Simulation summary

crystal; symmetry; case; method; result
BiMnTe3; C2/m, #12; +3% shear deformation between [001] and [010]; DFT-LDA; maximum atom-resolved spin moment 3.416 Bohr magnetons
akimotoite (magnesium metasilicate); R-3, #148; -; DFT (PBEsol); relative energy vs. the P21/c polymorph 51.85 meV per atom
HfZr3O8; Pmm2; +1.6% biaxial strain in the (100) plane; DFT (PBE); lowest zone-centre optic mode frequency (negative when imaginary) -62.87 1/cm
Fe2Mn2Ni3Pt; Amm2, #38; +1% [100] uniaxial strain; DFT (PBE); magnetization M 1.8 Bohr magnetons per atom